Calculated properties

When the 9R lithium(0001) surface (t$_{film}$ = 5.0 Å) is calculated with PBEsol, the density of states within about 0.2 eV of the Fermi level is 0.541 states/eV per atom.
We ran r2SCAN on the Ti$_2$Ir(100) surface (space group I4/mmm, #139) (t$_{film}$ = 7.6 Å) and found that its density of states within about 0.2 eV of the Fermi level is 0.929 states/eV per atom.
When a 2D form of SnMoSe$_3$Te (space group Pm, #6) (2 monolayers) is calculated with LDA, the density of states within about 0.2 eV of the Fermi level is 0.448 states/eV per atom.
When the (010) surface of Pd4AuSn (space group C2/m) (7.9 Å film) is calculated with HSE06, the density of states within about 0.2 eV of the Fermi level is 0.371 states/eV per atom.
We ran PBEsol on a slab model of the (100) surface of Hf$_3$Si (~11 Å thick, outermost Hf replaced by Zr) and found that its density of states within about 0.2 eV of the Fermi level is 0.926 states/eV per atom.
When the TaNb$_2$C$_2$(11$\bar{2}$0) surface (space group R$\bar{3}$m, #166) (t$_{film}$ = 6.3 Å) is calculated with rev-vdW-DF2, the density of states within about 0.2 eV of the Fermi level is 0.733 states/eV per atom.
When the (010) surface of CuGe2As3 (space group Imm2) (5.9 Å film) is calculated with HSE06, the density of states within about 0.2 eV of the Fermi level is 0.182 states/eV per atom.
When the Mo$_3$N$_2$(10$\bar{1}$1) surface (space group R$\bar{3}$m, #166) (t$_{film}$ = 7.3 Å) is calculated with PBEsol, the density of states within about 0.2 eV of the Fermi level is 0.562 states/eV per atom.
We ran r2SCAN+SOC on a 2D form of MnFeS$_2$ (space group P$\bar{4}$m2, #115) (layer number N = 1) and found that its density of states within about 0.2 eV of the Fermi level is 0.900 states/eV per atom, its largest spin moment on one atom is 3.663 μB and its largest orbital moment on one atom, in size is 0.057 μB.
When the SrTiSn$_3$(11$\bar{2}$0) surface (space group P6$_3$/mmc, #194) (t$_{film}$ = 3.5 Å) is calculated with HSE06, the density of states within about 0.2 eV of the Fermi level is 0.802 states/eV per atom.
When the Ag$_3$Al(100) surface (space group C2/m, #12) (t$_{film}$ = 10.0 Å) is calculated with PBEsol, the density of states within about 0.2 eV of the Fermi level is 0.302 states/eV per atom.
We ran PBEsol on the La$_3$ScZn$_4$(110) surface (space group P4/mmm, #123) (t$_{film}$ = 9.8 Å) and found that its density of states within about 0.2 eV of the Fermi level is 1.124 states/eV per atom.
When the YPo(001) surface (space group Fm$\bar{3}$m, #225) (t$_{film}$ = 12.5 Å) is calculated with TM, the density of states within about 0.2 eV of the Fermi level is 0.670 states/eV per atom.
We ran PBEsol on the (101) surface of Fe3Pt2Ni (space group P4/mmm) (10.3 Å film) and found that its density of states within about 0.2 eV of the Fermi level is 0.871 states/eV per atom, its spin polarisation near the Fermi level is -56.89 % and its largest spin moment on one atom is 3.019 μB.
We ran r2SCAN on the BaMg$_3$Ga$_2$(100) surface (space group C2/m, #12) (t$_{film}$ = 7.7 Å) and found that its density of states within about 0.2 eV of the Fermi level is 0.555 states/eV per atom.
When the (110) surface of Sc3MnNi2 (space group P4/mmm) (8.8 Å film) is calculated with HSE06, the density of states within about 0.2 eV of the Fermi level is 0.497 states/eV per atom, the spin polarisation near the Fermi level is 13.71 % and the largest spin moment on one atom is 4.161 μB.